Ag2Cl6U (#174) | r2SCAN+rVV10 | E_f -1.5 eV per atom
perovskite-type BInSc3 | DFT-PBE | magnetic moment per atom 0.0 μB per atom
Au3CsS4Ti (#215) | r2SCAN+rVV10 | E_f -0.6 eV per atom
Cl3ORe (#12) | r2SCAN+rVV10 | shear modulus G 24 GPa | E-modulus 59 GPa
MgGeO2(OH)2 (P21/c) | r2SCAN+rVV10 | bulk elastic modulus 175 GPa
BiF3O2Tl4 (#129) | DFT (LDA) | E_f -1.5 eV per atom
B3O6Y (#146) | DFT-r2SCAN | bulk elastic modulus 181 GPa
Cs2H6NaTl (#225) | PBE0 | calculated band gap 1.7 eV